Calculated properties

[r²SCAN+U] HgCd2PuO6 [P1]: site moments (Pu) = 2.04 μB
[r²SCAN+U+rVV10] VMn5Cl12 [C2/m, monoclinic]: site moments (V) = 2.49 μB
[r²SCAN] W2EuNaO8 [I-4, tetragonal]: site moments (Eu) = 5.98 μB
[r²SCAN] KEuSO4F [P-1, triclinic]: site moments (Eu) = 6.71 μB
[r²SCAN] ZnCuZrSc [F-43m, cubic]: site moments (Sc) = 0.25 μB, site moments (Zr) = 0.35 μB, site moments (Cu) = 0.08 μB
[r²SCAN] Pu3Na4SbS8 [R-3m, rhombohedral]: site moments (Pu) = 4.74 μB
[r²SCAN] Al5PdFeSr [Imm2, orthorhombic]: site moments (Fe) = 2.20 μB
[r²SCAN] MgSr2SbO6 [Fm-3m, cubic]: site moments (O) = 0.16 μB